Formula & Symmetry & Method & Result \\
\hline
Sr$_{4}$Rh$_{2}$Zn$_{3}$ & C2/m, monoclinic & r²SCAN & imaginary part of the dielectric constant due to interband transitions at 3 eV 6.9; imaginary part of the dielectric constant due to interband transitions at 5 eV 3.7 \\
Li$_{3}$MnO$_{4}$ & Pmn2$_{1}$, orthorhombic & r2SCAN+U & opposite-spin valence band edge below the VBM 1.24 eV; conduction band edge splitting ΔE$_{c}$ between spin channels 0.90 eV \\
Ca$_{2}$Zn$_{6}$Ge$_{3}$ & P$\bar{6}$2m, hexagonal & r²SCAN & imaginary part of the dielectric constant due to interband transitions at 3 eV 26; imaginary part of the dielectric constant due to interband transitions at 5 eV 6.9 \\
Y$_{2}$MgPt$_{4}$Ga$_{3}$ & P$\bar{4}$m2, tetragonal & r²SCAN & optical dielectric constant (real part, 633 nm) -6.3; optical dielectric constant (imaginary part, 633 nm) 11 \\